Calculated properties

## K4CdSbP (R3m)
HSE06 results
calculated Eg (direct): 1.37 eV
calculated band gap in the presence of spin-orbit coupling: 1.22 eV

## NbFe2Au7 (P4/mmm)
r2SCAN results
site magnetic moment (max.): 3.38 Bohr magnetons
saturation magnetization: 0.00 T
magnitude of the spin polarisation P at the Fermi energy: 0.00 %
energetic preference for ferromagnetism over the lowest-lying alternative ordering: -84 meV per magnetic atom